Computed values

| crystal | symmetry | system | functional | remark | result |
|---|---|---|---|---|---|
| HfO₂, polar orthorhombic phase (Pca21) | - | -3% biaxial strain relative to the polar phase's (101) plane, lowest-energy orientation for this phase | LDA | not checked against measurements | energy relative to the polar o-phase (Pca2_1) film 0.0 meV per formula unit |
| amorphous In-Ga-Zn oxide (In:Ga:Zn = 1:4:1) | - | O atom (bonded to 2 In, 1 Ga and 1 Zn at 1.87 to 2.31 Å), defect-free, quenched sample 2 | LAK on r2SCAN geometries | such values missed their lab check; a learned potential made the glass; the sign means little, as η is near 1 | nuclear quadrupole coupling constant C_Q of ¹⁷O -2.25 MHz |
| loss of H⁺ from [Al(C₃H₃O₄)(H₂O)₄]²⁺ to form [Al(C₃H₂O₄)(H₂O)₄]⁺ in aqueous solution | - | ligand, in any protonation state: malonate | r2SCAN-D4/SMD//B3LYP-D4 with no outer waters and a literature proton hydration energy | the same calculation in ωB97M-V/SMD missed its lab check; the method's mean absolute error on like measurements is 4.0 log units | pK_a at 25 °C -5.0 |
| adsorbed SiClI₃ on the Si-terminated (011) facet of PtSi (axes chosen so that b < a < c) | - | - | rev-vdW-DF2 | this method missed its lab check; a pose with a barely broken bond is lower; some starts fell apart, so it may be short-lived | chemisorption or physisorption energy (negative if bound) -0.70 eV; ΔE_form (ref. HCl(g), SiH₄(g), HI(g), H₂(g)) -3.46 eV |
| bare (111) face of platinum | - | dichlorobis(cyclopentadienyl)hafnium adsorbed, cell footprint 1.07 nm² | r2SCAN+rVV10 | a lower, reacted state exists; its electronic state is in doubt | change in the surface-normal dipole moment per cell on adsorption, positive if its positive end is on the vacuum side 0.98 e Å; adsorption-induced change in work function, ΔW -1.66 eV; ZPE correction to the adsorption energy -0.01 eV; ΔS_ads^harm at 250 °C, 1 bar -196 J/(mol K) |
| gas-phase DEA reaction IrO(OH)₂ + e⁻ → Ir(OH)₂ + O⁻ | - | - | CCSD(T)//ωB97X-D3(BJ) | not checked against measurements; includes a large, rough spin-orbit shift; a ground state's spin is unsure | 0 K thermochemical threshold energy 3.41 eV |
| gas-phase reaction cyclo[C(CHCH2)CHCHCHCHCH] → cyclo[C(CHCH)CHCHCHCHCH] + H | - | - | ωB97M(2)//PBE0-D3(BJ) | not checked against measurements | molar enthalpy of reaction at 298 K 466.5 kJ mol⁻¹ |
| the reaction Si(CH3)(N(C(CH3)(NCH(CH3)2))(CH(CH3)2))* → SiN(C(CH3)(NCH(CH3)2))(CH(CH3)2)* + CH3* on Cu(111) | - | - | r2SCAN+rVV10//rev-vdW-DF2 | not checked against measurements | surface reaction energy ΔE, each adsorbate in its own cell 0.51 eV |
| solution-phase reaction CH₃C(O)OOH + Si(OH)(GeH₃)(SiH₃)₂ → CH₃COOH + Si(OH)(SiH₃)₂(OGeH₃) (solvent: water) | - | pure water as a continuum only, non-dissociated solutes at 1 mol/L | PBE0-D3(BJ)/SMD//B3LYP-D4 | checked against only a few measurements | change in Gibbs energy on reaction at 25 °C -423.0 kJ mol⁻¹ |
| bare (0001) face of ruthenium | - | reaction Hf(MeCp)2Me(OMe) → C14H19HfO* + H* (by C-H scission; Hf(MeCp)2Me(OMe) = methoxo(methyl)bis(methylcyclopentadienyl)hafnium) at a full inhibitor layer of butylphosphonic acid (bound by BuPO3H2 → PC4H10O3* + ½ H2; 5.7 per nm²), less one molecule per cell,, cell footprint 1.57 nm² | optB88-vdW//r2SCAN+rVV10 | not checked against measurements; a product has no bond to the surface, and might desorb; the reference layer relaxed to a lower form | ΔEr for forming the adsorbed products from the non-interacting reactants 0.31 eV |
| the reaction Mo(N(CH3)2)3(NH2)* → Mo(HN(CH3)2)(N(CH3)2)2(NH)* on Mo/N-terminated β-Mo2N(001) | - | - | rev-vdW-DF2 | - | N-H bond length in the transition state (breaking bond) 1.33 Å; dTS(N-H), forming bond 1.27 Å; imaginary frequency of the transition state (magnitude, rigid slab) 1360 cm⁻¹; Bader charge on the adsorbate in the transition state (net) -0.86 e; ZPE correction to the forward barrier -0.15 eV |
| aqueous cleavage of the Si-O bond of Si-OH at a corner of the cage Si4O6, whose other corners bear H (a cluster model of SiO2) by H3PO4 | - | with 3 extra explicit water molecules and 1 M etchant, via an associative route | ωB97M-V/C-PCM//B3LYP-D4 | this method missed its lab check; in ωB97M-V/SMD it lies below a neighboring minimum, so is no barrier from that side | Gibbs free energy of the first transition state (Si-O bond formation) relative to the separated reactants at 25 °C 29.3 kJ mol⁻¹ |
| amorphous InGaZnO_x (In/Ga/Zn molar ratio 5/1/3) | - | O atom (bonded to 2 In, 1 Ga and 1 Zn; 3.81 Å from the defect) at interstitial H (charge -1; as a hydroxyl; nearest metals Zn at 2.4 Å, In at 2.5 Å, In at 2.6 Å, In at 2.9 Å and In at 3.1 Å) | LAK on r2SCAN geometries | such values missed their lab check; a learned potential made the glass; it may ionize in a larger cell; metals trap two of the electrons, and in HSE06 such forms are almost never as stable as charge +1; includes a lasting rearrangement of the glass | nuclear quadrupole coupling constant C_Q of ¹⁷O 0.65 MHz |
| the aqueous equilibrium [Ni(HO2)2(H2O)4] + HO2⁻ ⇌ [Ni(HO2)3(H2O)3]⁻ + H2O | - | ligand, in any protonation state: peroxide | PBE0-D3(BJ)/SMD//B3LYP-D4 with no outer waters | the same calculation in ωB97M-V/SMD missed its lab check; the method's mean absolute error on like measurements is 8.8 log units | decadic logarithm of the complexation constant at 25 °C 8.9 |
| (001)-oriented polar orthorhombic Hf₀.₅Zr₀.₅O₂ (space group Pca2_1) between short-circuited titanium-terminated TiN(111) electrodes | - | 8 cation planes thick, ordered alloy, rock-salt TiN strained to fit the film, abrupt single-domain model, polarization counted from cubic fluorite, with 1/6 O added for each outermost cation at its top interface, polarized away from the top interface, planes counted from the interface that the polarization points away from | r2SCAN+rVV10 | not checked against measurements; the film became distorted at an interface | Fermi-level density of states of cation layer 1 0.21 per eV per cation; Fermi-level density of states of cation layer 2 0.012 per eV per cation; Fermi-level density of states of cation layer 3 0.0019 per eV per cation; Fermi-level density of states of cation layer 4 0.00039 per eV per cation; Fermi-level density of states of cation layer 5 0.0015 per eV per cation; Fermi-level density of states of cation layer 6 0.018 per eV per cation |
| gas-phase reaction Sn(nacnac)2 → Sn(nacnac) + nacnac | - | nacnac: N,N'-dimethyl-2,4-pentanediiminato | a collision-limit estimate on ωB97M-V//PBE0-D3(BJ) | not checked against measurements | log10 k∞ (s⁻¹), upper bound, 200 °C -10.6; log10 k∞ (s⁻¹), upper bound, 300 °C -4.9; log10 k∞ (s⁻¹), upper bound, 400 °C -0.9 |
| gaseous Te(iPr)F | - | name: fluoro(isopropyl)tellurium | B2GP-PLYP-D3(BJ)//ωB97X-D3(BJ) | not checked against measurements | vertical ionization energy 8.22 eV; adiabatic IP 8.16 eV; EA_vert 0.19 eV; electron affinity E(optimized neutral) − E(optimized anion) 0.97 eV; vertical photodetachment energy of the anion 1.83 eV |
| Mo(110) (clean surface) | - | ordered monolayer of the phosphonic acid C11H23O3P (R-PO(OH)2 → RPO3H* + ½ H2, R = undec-10-enyl), grafting density 4.09 molecules/nm², 2 per simulation cell | optB88-vdW on rev-vdW-DF2 geometries | not checked against measurements; noisy by about 0.05 eV | WF of the uncoated surface 4.86 eV |
| bixbyite In2O3 | Ia-3 | interstitial Cl, in the lowest form on its migration path | PBEsol | a rival form or path lies close; not checked against measurements | lowest diagonal component of the elastic dipole tensor in its principal axes, for charge state +1 and a Fermi level at the valence band edge (positive if it swells the crystal) 14.3 eV; intermediate principal value of the elastic dipole tensor (positive = expansive) for charge state +1, Fermi level at the VBM 19.7 eV; P1 in the +1 charge state for EF = Ev (elastic dipole principal values ordered P1 ≥ P2 ≥ P3, positive for dilatation of the crystal) 27.1 eV |
| (212) boundary between twin-related β-Sn grains | - | - | r2SCAN | this method missed its lab check; r2SCAN puts another bulk phase lower; may depend on the cell's size; the boundary is a wide layer | specific grain boundary energy 0.267 J m-2; excess volume per unit area 0.24 Å |
| bare a-InGaZnO₄ | - | C atom (in C9H17N2Zr; bonded to H, 2 C and Zr; one of 5 alike) of reacted ZrCp(NMe2)3 (split into C9H17N2Zr (on O and Zn) and C2H6N (on Ga)), surface concentration Γ = 0.86 nm⁻² | PBEsol ΔSCF on r2SCAN+rVV10 geometries | not checked against measurements; one small patch, and a learned potential made the glass; other products may be lower | core-level C 1s binding-energy shift (relative to C bonded to H, 2 C and Zr in gaseous ZrCp(NMe2)3) 1.28 eV |
| otherwise H-covered GaN(0001)-2×2 with N adatoms | - | reaction Cl* → Cl(g) (desorption of a radical) at a surface Ga atom, 1.05 nm² cell | RPBE//r2SCAN+rVV10 | not checked against measurements | desorption energy (E_des) 4.38 eV |
| Al(N(CH₃)₂)2(Me-amd) on Al/Co-terminated CoAl(110) | - | Me-amd: N,N'-dimethylacetamidinate | rev-vdW-DF2 | - | change in zero-point vibrational energy (ZPVE) upon adsorption 0.06 eV; net Bader charge of the adsorbate -0.33 e; work function change upon adsorption at one adsorbate per 1.6 nm² -1.09 eV; wavenumber of the stiffest harmonic adsorbate mode 3078 cm⁻¹ |
| alpha-SnO | - | vanadium substitutional on tin, atoms exchanged with reservoirs of the pure elements | rev-vdW-DF2 with HSE06 band edges | an unsure finite-size correction; not checked against measurements | ΔHf (EF = E_VBM + Eg/2) 0.04 eV; most stable charge state with the Fermi level at midgap 1 e |